Relaxed structures from a DFT study of an O vacancy near the interface of amorphous Al2O3 on monolayer WSe2

They can include metastable forms and reference structures, such as a clean host or a free molecule. Learned potentials proposed many of the starting structures, and made any amorphous part.

A periodic cell (Al64H8O99Se32W16, charge +1, net moment 1 μB), relaxed in r2SCAN+rVV10:
219
Lattice="13.1978 0 0 0 11.4296 0 0 0 19.3007" pbc="T T T"
Se 4.033 6.629 1.542
Se 7.35 6.639 1.548
Se 2.375 9.519 1.55
Se 5.682 9.521 1.52
Se 9.003 9.527 1.55
Se 0.757 0.942 1.61
Se 4.032 0.955 1.562
Se 7.352 0.959 1.561
Se 10.649 0.957 1.606
Se 2.383 3.798 1.585
Se 5.69 3.793 1.573
Se 8.989 3.811 1.608
Se 0.733 6.657 1.591
Se 10.648 6.673 1.606
Se 12.292 9.533 1.575
Se 12.282 3.841 1.654
W 4.038 2.853 3.247
W 2.395 5.703 3.244
W 5.69 5.705 3.226
W 4.035 8.545 3.185
W 0.741 8.567 3.238
W 7.331 8.56 3.186
W 10.644 8.578 3.242
W 2.407 11.415 3.241
W 5.691 11.425 3.209
W 8.985 11.423 3.237
W 0.755 2.855 3.276
W 7.338 2.851 3.251
W 10.631 2.858 3.282
W 8.989 5.716 3.256
W 12.292 5.734 3.289
W 12.301 11.423 3.262
Se 5.664 9.503 4.835
Se 0.767 0.939 4.917
Se 4.057 0.939 4.904
Se 7.327 0.934 4.902
Se 10.633 0.935 4.923
Se 2.404 3.809 4.935
Se 5.686 3.811 4.912
Se 8.972 3.811 4.936
Se 12.294 3.812 4.949
Se 0.759 6.672 4.926
Se 4.047 6.662 4.888
Se 7.325 6.683 4.887
Se 10.628 6.688 4.932
Se 2.418 9.49 4.88
Se 8.962 9.501 4.862
Se 12.296 9.52 4.916
H 7.55 8.954 7.142
H 1.864 11.276 7.209
H 1.913 8.005 7.289
H 9.586 6.254 7.511
O 7.084 9.687 7.573
O 12.483 0.641 7.733
O 9.874 10.3 7.729
O 1.641 10.616 7.879
O 9.572 5.411 7.972
O 6.993 6.001 8.044
Al 10.76 0.438 8.052
O 1.49 2.372 8.061
O 4.549 7.787 8.098
O 9.209 1.155 8.177
O 1.726 7.689 8.183
O 12.357 8.979 8.338
Al 8.202 10.998 8.305
O 11.732 3.282 8.412
O 6.942 3.375 8.389
O 12.257 6.067 8.411
O 6.808 0.689 8.505
O 4.315 2.166 8.539
Al 13.05 2.226 8.53
Al 5.563 9.224 8.453
Al 5.225 3.713 8.569
Al 13.152 10.606 8.641
Al 13.185 7.434 8.717
O 4.438 10.532 8.698
Al 8.024 4.812 8.776
Al 11.088 4.834 8.822
Al 5.77 6.727 8.898
Al 8.076 2.17 9.046
Al 10.733 9.397 8.972
Al 5.17 0.691 9.084
Al 2.661 2.167 9.262
Al 3.195 7.27 9.291
Al 2.598 10.354 9.419
O 9.207 3.56 9.491
O 11.461 10.99 9.645
O 9.827 8.177 9.747
O 6.501 8.257 9.73
O 2.393 5.75 9.815
O 8.398 10.457 10.018
O 2.784 0.557 10.098
O 0.85 10.093 10.1
O 13.177 1.689 10.285
O 4.943 4.121 10.309
O 3.123 8.815 10.292
O 4.722 6.629 10.36
O 0.269 7.405 10.513
O 7.585 4.987 10.621
O 10.625 5.439 10.602
O 7.91 1.623 10.717
O 2.429 3.157 10.737
Al 8.343 8.825 10.802
O 5.151 0.847 10.852
Al 1.007 5.846 10.981
Al 9.211 4.293 11.149
Al 3.38 4.746 11.054
Al 12.003 0.634 11.15
Al 10.611 7.223 11.208
O 13.192 4.4 11.291
Al 8.714 0.126 11.427
Al 5.687 7.806 11.409
Al 0.046 9.118 11.378
Al 0.829 2.708 11.632
Al 6.098 4.67 11.576
O 10.316 0.837 11.661
Al 6.485 1.533 11.714
O 11.503 8.761 11.66
Al 3.499 0.722 11.759
O 8.922 7.386 11.753
O 6.845 9 11.994
O 10.417 3.422 12.142
Al 3.051 8.883 12.062
Al 11.661 4.7 12.176
O 2.224 5.708 12.259
O 12.617 10.741 12.298
O 9.148 9.955 12.374
O 6.434 3.131 12.473
O 6.343 6.361 12.474
O 3.625 10.496 12.536
O 1.769 0.96 12.636
O 4.357 7.884 12.648
O 1.361 8.774 12.6
O 7.259 0.249 12.679
O 12.507 1.788 12.697
O 11.506 6.435 12.665
O 4.468 4.75 12.794
O 4.122 1.882 12.976
Al 8.025 6.703 13.023
Al 10.88 9.943 13.015
O 8.671 5.08 13.073
Al 10.579 1.882 13.195
O 1.665 3.375 13.211
Al 7.635 9.643 13.438
Al 0.247 0.45 13.55
O 8.698 2.204 13.684
Al 4.93 6.51 13.686
Al 2.604 4.913 13.846
Al 5.193 3.095 13.858
O 12.138 4.267 13.855
Al 2.607 1.929 14.013
O 10.733 0.015 14.052
Al 8.171 3.818 14.138
O 7.9 7.975 14.243
Al 7.659 0.932 14.336
Al 11.696 7.04 14.292
Al 1.116 8.94 14.336
Al 3.852 10.471 14.297
O 10.908 8.678 14.376
Al 0.373 3.532 14.478
O 6.514 4.237 14.746
O 3.523 6.17 14.728
O 0.404 10.505 14.77
O 7.919 10.681 14.82
O 6.129 1.717 14.908
O 3.604 3.353 14.925
O 2.778 9.144 14.932
O 5.374 10.016 14.9
O 3.178 0.509 15.046
O 0.824 1.835 14.963
O 10.917 2.281 14.995
O 0.117 7.608 14.958
O 1.305 4.933 15.093
Al 11.134 4.03 15.335
O 5.798 6.935 15.316
O 10.958 5.901 15.471
Al 10.551 0.604 15.719
O 9.207 4.086 15.722
Al 7.465 7.647 15.978
O 8.721 1.172 16.138
Al 10.479 8.987 16.117
Al 4.356 6.47 16.243
O 12.708 3.607 16.296
Al 6.529 4.686 16.459
O 9.32 7.746 16.505
O 12.128 0.479 16.567
Al 9.534 5.985 16.633
Al 5.603 10.1 16.612
Al 0.098 10.541 16.604
O 9.833 10.51 16.635
Al 8.098 10.762 16.575
Al 5.988 1.704 16.68
Al 0.147 1.809 16.717
Al 3.574 3.534 16.721
O 7.693 5.963 16.742
Al 2.932 8.996 16.744
Al 3.085 0.543 16.815
Al 0.805 4.816 16.78
Al 0.078 7.787 16.798
Al 8.796 2.748 16.899
O 4.797 4.85 16.934
O 7.071 9.149 16.879
O 12.054 9.061 16.898
O 1.238 9.13 17.081
O 6.526 0.114 17.171
O 1.368 0.485 17.196
O 4.257 1.915 17.163
O 7.037 3.092 17.193
O 3.911 10.424 17.206
O 3.759 7.635 17.3
O 1.991 3.669 17.382
O 0.235 6.255 17.513
O 10.075 2.732 18.063
O 10.286 5.332 18.073
H 11.175 5.666 18.248
H 11.632 2.259 18.343
H 10.237 3.684 18.302
O 12.63 2.122 18.431
H 12.953 2.847 18.99

A periodic cell (Al64H8O99Se32W16, charge +2), relaxed in r2SCAN+rVV10:
219
Lattice="13.1978 0 0 0 11.4296 0 0 0 19.3007" pbc="T T T"
Se 0.663 0.793 1.636
Se 3.949 0.806 1.596
Se 7.263 0.816 1.61
Se 10.557 0.818 1.642
Se 5.605 3.649 1.618
Se 2.292 3.653 1.61
Se 0.634 6.509 1.621
Se 3.946 6.487 1.578
Se 7.261 6.498 1.602
Se 2.288 9.369 1.583
Se 5.596 9.376 1.571
Se 8.91 9.383 1.602
Se 12.196 9.384 1.61
Se 8.898 3.668 1.652
Se 12.181 3.7 1.691
Se 10.552 6.528 1.653
W 3.943 8.398 3.228
W 7.24 8.416 3.241
W 0.663 2.711 3.302
W 3.944 2.705 3.278
W 7.251 2.707 3.301
W 10.542 2.716 3.324
W 2.301 5.558 3.272
W 5.596 5.562 3.27
W 8.899 5.571 3.307
W 12.199 5.589 3.329
W 0.648 8.419 3.269
W 10.555 8.431 3.288
W 2.318 11.268 3.268
W 5.601 11.282 3.256
W 8.896 11.282 3.285
W 12.212 11.277 3.295
Se 0.682 0.797 4.939
Se 3.959 0.797 4.939
Se 7.238 0.791 4.95
Se 3.946 6.513 4.924
Se 7.231 6.534 4.941
Se 2.32 9.346 4.91
Se 5.564 9.36 4.885
Se 8.88 9.358 4.908
Se 10.554 0.794 4.962
Se 2.309 3.666 4.959
Se 5.585 3.663 4.951
Se 8.887 3.666 4.985
Se 12.21 3.666 4.985
Se 0.669 6.525 4.959
Se 10.542 6.542 4.979
Se 12.212 9.375 4.951
H 7.499 9.085 6.951
H 1.86 11.26 7.142
H 1.768 8.152 7.272
H 9.384 6.358 7.544
O 7.073 9.684 7.583
O 12.501 0.702 7.724
O 9.868 10.289 7.719
O 1.639 10.641 7.85
Al 10.786 0.423 7.993
O 1.484 2.485 8.049
O 9.311 5.548 8.057
O 1.604 7.707 8.116
O 4.429 7.785 8.067
O 9.257 1.144 8.198
O 6.21 5.377 8.196
O 12.347 9.039 8.324
Al 8.215 10.975 8.339
O 7.082 3.205 8.394
O 11.709 3.369 8.4
O 12.034 6.158 8.38
Al 5.51 9.228 8.383
O 4.38 2.304 8.481
Al 13.038 2.311 8.52
O 6.836 0.641 8.561
Al 13.157 10.656 8.631
Al 5.456 3.717 8.661
Al 13.072 7.448 8.681
O 4.428 10.572 8.654
Al 7.916 4.741 8.838
Al 10.94 4.86 8.852
Al 5.181 0.737 9.041
Al 5.57 6.746 8.959
Al 10.737 9.437 8.986
Al 8.229 2.139 9.143
Al 2.694 2.282 9.213
Al 3.034 7.361 9.239
Al 2.6 10.441 9.387
O 9.258 3.632 9.546
O 6.394 8.178 9.64
O 11.477 11.03 9.629
O 2.333 5.793 9.738
O 9.886 8.224 9.825
O 2.827 0.657 10.022
O 0.868 10.168 10.087
O 8.472 10.481 10.059
O 3.093 8.876 10.241
O 13.19 1.753 10.266
O 4.957 4.175 10.292
O 4.583 6.638 10.419
O 0.225 7.438 10.473
O 7.556 5.034 10.606
O 10.623 5.489 10.64
O 2.471 3.245 10.703
O 5.169 0.922 10.804
O 7.953 1.646 10.791
Al 3.404 4.882 11.005
Al 0.989 5.893 10.963
Al 8.545 8.932 10.994
Al 12.033 0.684 11.136
Al 9.217 4.391 11.226
Al 10.702 7.256 11.245
O 0.016 4.435 11.273
Al 5.707 7.839 11.38
Al 0.065 9.192 11.371
Al 8.754 0.16 11.482
Al 0.876 2.76 11.604
Al 6.08 4.709 11.617
Al 3.523 0.801 11.705
O 10.356 0.883 11.676
Al 6.483 1.552 11.735
O 11.541 8.817 11.715
O 9.033 7.426 11.848
O 6.894 9.024 11.937
Al 3.074 8.932 12.013
O 10.437 3.477 12.177
Al 11.706 4.725 12.187
O 2.242 5.793 12.213
O 12.671 10.805 12.276
O 9.164 10.014 12.426
O 6.455 3.167 12.466
O 6.364 6.419 12.454
O 3.661 10.553 12.452
O 1.819 1.029 12.585
O 4.399 7.973 12.637
O 1.395 8.813 12.565
O 7.232 0.258 12.72
O 12.557 1.845 12.694
O 11.613 6.466 12.667
O 4.492 4.821 12.772
O 4.189 1.918 12.945
O 8.654 5.118 13.04
Al 8.035 6.771 13.046
Al 10.903 9.983 13.058
Al 10.638 1.926 13.205
O 1.726 3.434 13.18
Al 0.303 0.497 13.52
Al 7.402 9.746 13.513
O 8.735 2.239 13.682
Al 4.955 6.586 13.681
Al 2.639 4.976 13.796
Al 5.246 3.115 13.875
O 12.199 4.299 13.855
Al 2.67 1.974 13.982
O 10.805 0.061 14.07
Al 8.227 3.856 14.149
O 7.851 8.048 14.244
Al 3.944 10.501 14.202
Al 11.77 7.084 14.293
Al 1.191 8.981 14.31
Al 7.72 0.981 14.362
O 10.965 8.71 14.395
Al 0.439 3.565 14.461
O 6.564 4.272 14.743
O 3.551 6.218 14.704
O 5.553 10.048 14.68
O 0.487 10.551 14.737
O 8.012 10.743 14.84
O 6.181 1.758 14.918
O 0.921 1.877 14.94
O 3.666 3.368 14.911
O 0.195 7.651 14.941
O 2.884 9.175 14.861
O 3.279 0.527 14.977
O 10.965 2.329 14.996
O 1.369 4.967 15.076
Al 11.205 4.069 15.338
O 5.816 6.974 15.325
O 11.02 5.941 15.462
Al 10.638 0.658 15.737
O 9.264 4.135 15.716
Al 7.515 7.68 15.981
Al 10.547 9.026 16.132
O 8.799 1.225 16.163
Al 4.375 6.472 16.236
O 12.774 3.639 16.282
Al 6.575 4.723 16.458
O 9.37 7.785 16.489
Al 5.722 10.158 16.452
O 12.232 0.541 16.556
Al 9.592 6.026 16.622
Al 0.182 10.588 16.572
Al 8.197 10.825 16.59
Al 3.18 0.553 16.745
Al 6.056 1.755 16.692
Al 0.274 1.862 16.714
Al 3.617 3.539 16.704
O 7.742 6.001 16.728
Al 3.014 9.005 16.679
O 9.925 10.558 16.662
Al 0.864 4.849 16.761
Al 0.163 7.829 16.78
O 7.13 9.195 16.84
Al 8.872 2.803 16.916
O 4.835 4.86 16.921
O 12.136 9.102 16.89
O 1.327 9.178 17.016
O 4.04 10.423 17.044
O 6.591 0.151 17.122
O 4.318 1.929 17.148
O 1.477 0.506 17.16
O 7.104 3.139 17.2
O 2.019 3.648 17.344
O 3.745 7.618 17.29
O 0.317 6.295 17.495
O 10.164 2.777 18.067
O 10.337 5.378 18.065
H 10.323 3.724 18.316
H 11.219 5.723 18.254
O 12.764 2.161 18.432
H 11.771 2.303 18.359
H 13.107 2.865 19.002

A periodic cell (Al64H8O99Se32W16), relaxed in r2SCAN+rVV10:
219
Lattice="13.1978 0 0 0 11.4296 0 0 0 19.3007" pbc="T T T"
Se 4.094 1 1.549
Se 7.415 1.003 1.546
Se 4.097 6.676 1.53
Se 7.415 6.685 1.536
Se 2.438 9.565 1.538
Se 5.748 9.566 1.507
Se 9.065 9.57 1.538
Se 0.819 0.989 1.597
Se 10.71 0.999 1.594
Se 2.446 3.845 1.572
Se 5.753 3.838 1.556
Se 9.053 3.859 1.596
Se 12.347 3.886 1.64
Se 0.797 6.705 1.579
Se 10.711 6.719 1.593
Se 12.355 9.578 1.565
W 2.468 0.031 3.229
W 5.754 0.039 3.194
W 9.046 0.036 3.224
W 4.102 2.898 3.232
W 7.402 2.895 3.234
W 2.459 5.748 3.232
W 5.755 5.749 3.212
W 9.053 5.761 3.245
W 0.806 8.614 3.228
W 4.101 8.595 3.173
W 7.395 8.606 3.177
W 10.705 8.623 3.232
W 12.363 0.04 3.25
W 0.818 2.9 3.264
W 10.693 2.902 3.267
W 12.354 5.78 3.275
Se 5.731 9.551 4.828
Se 0.827 0.985 4.908
Se 4.121 0.984 4.89
Se 7.389 0.979 4.887
Se 10.691 0.98 4.909
Se 2.468 3.854 4.923
Se 5.752 3.853 4.895
Se 9.034 3.854 4.923
Se 12.355 3.857 4.936
Se 0.822 6.717 4.913
Se 4.112 6.71 4.872
Se 7.389 6.726 4.878
Se 10.692 6.732 4.922
Se 2.483 9.539 4.869
Se 9.023 9.548 4.856
Se 12.357 9.566 4.906
H 1.835 11.289 7.231
H 1.881 7.967 7.312
H 7.597 8.825 7.388
H 9.584 6.349 7.591
O 7.091 9.625 7.606
O 12.469 0.613 7.73
O 9.859 10.3 7.745
O 9.553 5.451 7.931
O 1.625 10.594 7.87
Al 10.745 0.429 8.075
O 1.482 2.323 8.051
O 4.481 7.744 8.059
O 9.199 1.162 8.158
O 7.074 6.284 8.191
O 1.68 7.674 8.209
Al 8.173 10.993 8.313
O 11.727 3.261 8.374
O 6.942 3.446 8.377
O 12.215 6.033 8.428
O 12.318 8.96 8.361
O 6.798 0.709 8.47
O 4.304 2.144 8.521
Al 13.04 2.202 8.521
Al 5.396 6.219 8.457
Al 5.575 9.092 8.516
Al 5.183 3.72 8.585
Al 13.136 10.578 8.643
Al 13.139 7.403 8.735
O 4.45 10.469 8.693
Al 11.021 4.791 8.81
Al 7.989 4.925 8.782
Al 8.081 2.222 9
Al 10.694 9.395 9.008
Al 5.16 0.649 9.057
Al 2.656 2.141 9.258
Al 3.173 7.253 9.321
O 9.244 3.609 9.422
Al 2.605 10.327 9.401
O 9.77 8.151 9.714
O 11.443 10.991 9.657
O 2.347 5.73 9.82
O 6.509 8.422 9.856
O 8.403 10.468 10.033
O 2.78 0.529 10.092
O 0.836 10.079 10.098
O 13.151 1.685 10.282
O 4.713 6.576 10.264
O 3.099 8.8 10.295
O 4.922 4.005 10.391
O 0.24 7.389 10.528
O 7.595 4.926 10.645
O 10.598 5.435 10.611
O 7.923 1.672 10.68
O 2.393 3.141 10.721
Al 8.175 8.785 10.719
O 5.144 0.846 10.827
Al 3.368 4.734 11.038
Al 0.983 5.831 10.994
Al 9.209 4.254 11.116
Al 11.985 0.628 11.154
Al 10.548 7.232 11.192
O 13.161 4.393 11.304
Al 5.674 7.75 11.332
Al 8.695 0.129 11.435
Al 0.026 9.103 11.37
Al 0.804 2.708 11.623
Al 6.094 4.654 11.57
O 11.469 8.764 11.633
O 10.302 0.84 11.669
Al 6.478 1.575 11.657
O 8.866 7.403 11.733
Al 3.504 0.702 11.753
O 10.398 3.409 12.143
Al 3.046 8.868 12.06
O 6.811 8.925 12.115
Al 11.625 4.711 12.176
O 2.209 5.686 12.261
O 12.599 10.729 12.299
O 9.141 9.989 12.425
O 6.441 3.133 12.504
O 6.319 6.314 12.464
O 3.627 10.478 12.543
O 7.235 0.301 12.63
O 1.76 0.927 12.644
O 4.329 7.827 12.599
O 1.346 8.769 12.596
O 12.498 1.782 12.697
O 11.464 6.445 12.665
O 4.434 4.726 12.848
O 4.106 1.87 12.972
Al 7.996 6.695 13.012
Al 10.865 9.945 13.013
O 8.674 5.093 13.116
Al 10.567 1.872 13.207
O 1.651 3.354 13.206
Al 0.23 0.437 13.549
Al 7.697 9.56 13.466
O 8.691 2.194 13.719
Al 4.911 6.496 13.671
Al 2.614 4.895 13.841
Al 5.172 3.093 13.857
O 12.117 4.267 13.855
Al 2.592 1.911 14.006
O 10.749 0.018 14.061
Al 8.147 3.814 14.137
Al 7.6 0.921 14.282
Al 11.67 7.032 14.292
O 7.951 7.923 14.289
Al 1.096 8.932 14.328
Al 3.836 10.462 14.304
O 10.895 8.674 14.382
Al 0.357 3.523 14.464
O 3.505 6.176 14.737
O 6.5 4.217 14.77
O 0.384 10.494 14.776
O 7.864 10.685 14.805
O 6.099 1.701 14.914
O 3.582 3.332 14.935
O 2.752 9.137 14.934
O 0.795 1.825 14.962
O 10.909 2.277 15.01
O 0.099 7.6 14.957
O 5.322 9.989 14.961
O 3.158 0.499 15.053
O 1.298 4.916 15.083
Al 11.119 4.027 15.338
O 5.8 6.92 15.31
O 10.951 5.895 15.485
Al 10.529 0.592 15.725
O 9.197 4.083 15.745
Al 7.459 7.625 16.004
Al 10.464 8.962 16.125
O 8.719 1.151 16.174
Al 4.355 6.471 16.238
O 12.697 3.604 16.299
Al 6.516 4.67 16.474
O 9.317 7.723 16.549
O 12.103 0.462 16.584
Al 9.521 5.96 16.644
Al 0.081 10.53 16.607
O 9.807 10.483 16.612
Al 8.075 10.766 16.56
Al 5.972 1.689 16.683
Al 0.114 1.798 16.708
Al 3.562 3.53 16.725
Al 2.921 8.996 16.742
Al 5.578 10.081 16.657
Al 3.066 0.54 16.821
Al 0.8 4.809 16.769
O 7.676 5.948 16.78
Al 0.066 7.777 16.793
Al 8.785 2.733 16.908
O 4.784 4.848 16.942
O 12.04 9.048 16.906
O 7.063 9.139 16.889
O 1.225 9.118 17.089
O 6.506 0.103 17.189
O 1.345 0.483 17.198
O 4.241 1.909 17.173
O 7.023 3.074 17.206
O 3.88 10.425 17.245
O 3.78 7.651 17.296
O 1.987 3.683 17.397
O 0.232 6.247 17.51
O 10.06 2.732 18.08
O 10.291 5.322 18.087
H 11.184 5.658 18.236
H 11.61 2.261 18.342
H 10.228 3.687 18.304
O 12.61 2.123 18.431
H 12.934 2.867 18.964

A periodic cell (Al64H8O99Se32W16, charge +2), relaxed in r2SCAN+rVV10:
219
Lattice="13.1978 0 0 0 11.4296 0 0 0 19.3007" pbc="T T T"
Se 0.561 0.722 1.62
Se 3.846 0.732 1.592
Se 7.149 0.743 1.604
Se 2.186 3.582 1.602
Se 5.5 3.579 1.613
Se 8.789 3.605 1.641
Se 0.525 6.439 1.611
Se 3.841 6.422 1.576
Se 7.149 6.431 1.601
Se 2.186 9.296 1.583
Se 5.489 9.306 1.576
Se 8.794 9.307 1.595
Se 12.088 9.306 1.599
Se 10.447 0.751 1.651
Se 12.07 3.638 1.678
Se 10.438 6.465 1.654
W 3.841 8.329 3.235
W 7.131 8.345 3.247
W 0.549 2.641 3.289
W 3.838 2.631 3.271
W 7.148 2.635 3.297
W 10.435 2.676 3.314
W 2.193 5.489 3.261
W 5.487 5.491 3.268
W 8.787 5.503 3.305
W 12.091 5.521 3.322
W 0.54 8.345 3.263
W 10.442 8.368 3.286
W 2.211 11.201 3.264
W 5.493 11.211 3.26
W 8.766 11.196 3.279
W 12.127 11.193 3.279
Se 0.579 0.732 4.929
Se 3.849 0.728 4.937
Se 10.451 0.722 4.906
Se 2.2 3.595 4.946
Se 5.479 3.588 4.944
Se 0.563 6.449 4.949
Se 3.836 6.439 4.92
Se 7.12 6.461 4.943
Se 2.211 9.281 4.908
Se 5.466 9.291 4.903
Se 8.762 9.281 4.916
Se 12.106 9.298 4.946
Se 7.126 0.724 4.951
Se 8.778 3.605 4.981
Se 12.108 3.606 4.98
Se 10.434 6.476 4.972
H 1.436 8.293 7.153
H 1.7 11.347 7.178
H 7.483 8.726 7.276
Al 10.619 0.392 7.381
H 9.378 6.423 7.486
O 12.319 0.678 7.722
O 9.768 10.248 7.664
O 7.003 9.401 7.776
O 1.501 10.679 7.849
O 1.336 7.742 7.947
O 1.424 2.385 8.03
O 9.266 5.633 8.021
O 9.231 1.095 8.091
O 4.25 7.514 8.13
O 7.388 3.161 8.171
O 6.12 5.15 8.238
O 11.72 3.429 8.34
O 11.916 6.192 8.251
O 12.209 9.121 8.282
O 6.647 0.434 8.387
O 4.375 2.181 8.385
Al 8.112 10.939 8.357
Al 12.957 2.28 8.504
Al 5.361 9.005 8.453
Al 5.711 3.345 8.621
Al 12.84 7.521 8.642
O 4.282 10.375 8.605
Al 13.026 10.696 8.7
Al 7.913 4.788 8.789
Al 10.908 4.889 8.832
Al 5.058 0.542 8.998
Al 5.325 6.423 9.041
Al 2.693 7.409 9.023
Al 2.7 2.258 9.142
Al 8.586 2.297 9.094
Al 10.648 9.601 9.057
Al 2.51 10.414 9.354
O 9.411 3.785 9.538
O 2.25 5.918 9.802
O 6.043 7.905 9.762
O 11.542 10.958 9.818
O 9.957 8.28 9.902
O 2.84 0.632 9.969
O 0.853 10.144 10.081
O 8.553 10.489 10.063
O 13.169 1.755 10.249
O 2.985 8.756 10.166
O 5.69 3.271 10.383
O 0.046 7.464 10.429
O 4.771 5.697 10.514
O 7.997 1.703 10.601
O 2.535 3.293 10.613
O 7.634 5.124 10.568
O 10.696 5.565 10.66
O 5.182 0.688 10.755
Al 0.883 5.988 11.025
Al 3.254 4.917 11.094
Al 8.709 8.99 11.102
Al 12.003 0.701 11.16
Al 9.273 4.529 11.242
O 0.034 4.439 11.256
Al 10.819 7.297 11.289
Al 6.394 1.824 11.392
Al 0.023 9.28 11.404
Al 8.713 0.26 11.454
Al 6.077 4.683 11.46
Al 5.868 7.839 11.515
Al 0.87 2.752 11.58
Al 3.582 0.723 11.662
O 10.332 0.945 11.717
O 11.55 8.858 11.847
O 9.149 7.462 11.947
Al 3.053 8.838 11.94
O 7.002 9.056 11.936
O 10.435 3.508 12.164
Al 11.738 4.72 12.201
O 2.176 5.828 12.265
O 12.714 10.855 12.302
O 3.65 10.455 12.397
O 7.183 0.441 12.513
O 1.864 1.022 12.542
O 6.437 6.407 12.51
O 4.392 7.821 12.491
O 1.382 8.773 12.534
O 9.174 10.103 12.498
O 6.658 3.277 12.601
O 12.595 1.886 12.683
O 11.769 6.474 12.669
O 4.244 1.935 12.845
O 4.473 4.71 12.776
O 1.743 3.43 13.14
O 8.72 5.136 13.066
Al 8.119 6.78 13.108
Al 10.922 10.015 13.144
Al 10.638 1.959 13.248
Al 0.329 0.524 13.531
Al 7.466 9.74 13.558
Al 5.016 6.509 13.698
O 8.77 2.24 13.793
Al 5.217 3.174 13.833
Al 2.646 4.953 13.825
Al 2.711 1.967 13.915
Al 7.981 3.799 13.9
O 12.206 4.29 13.858
O 10.892 0.097 14.1
Al 7.551 1.036 14.12
Al 3.974 10.463 14.143
Al 11.845 7.09 14.309
O 7.899 8.082 14.277
Al 1.228 8.983 14.287
Al 0.442 3.544 14.447
O 11.008 8.699 14.429
O 5.613 10.042 14.58
O 3.602 6.176 14.703
O 0.542 10.552 14.731
O 6.508 4.366 14.769
O 2.935 9.137 14.817
O 7.988 10.916 14.782
O 3.334 0.513 14.899
O 6.156 1.836 14.883
O 0.952 1.862 14.91
O 3.648 3.349 14.889
O 11.007 2.344 15.019
O 0.264 7.657 14.952
O 1.374 4.953 15.065
O 5.832 7.032 15.323
Al 11.207 4.089 15.353
O 11.106 5.97 15.481
Al 10.676 0.673 15.777
O 9.369 4.211 15.856
Al 7.568 7.694 16.024
Al 4.418 6.471 16.243
Al 10.593 8.97 16.163
O 12.811 3.63 16.275
O 8.982 1.229 16.419
Al 5.792 10.196 16.366
Al 6.622 4.727 16.492
O 9.4 7.746 16.498
Al 8.265 10.946 16.546
O 12.28 0.536 16.584
Al 9.63 5.978 16.633
Al 3.066 8.999 16.645
O 9.954 10.503 16.576
Al 0.228 10.587 16.565
Al 3.234 0.554 16.675
Al 6.101 1.801 16.664
Al 0.313 1.864 16.711
Al 3.641 3.539 16.689
Al 0.887 4.843 16.755
O 7.74 6.029 16.788
Al 0.228 7.831 16.786
O 7.194 9.255 16.784
O 4.861 4.855 16.927
O 12.19 9.087 16.915
Al 8.98 2.857 16.991
O 1.387 9.193 17.005
O 4.103 10.421 16.955
O 6.615 0.195 17.057
O 1.54 0.518 17.127
O 4.353 1.933 17.11
O 7.161 3.15 17.199
O 2.051 3.652 17.341
O 3.748 7.601 17.287
O 0.383 6.298 17.504
O 10.436 5.503 18.121
O 10.258 2.911 18.183
H 11.328 5.857 18.224
O 12.825 2.2 18.434
H 11.831 2.412 18.376
H 10.425 3.871 18.373
H 0.038 2.894 18.969
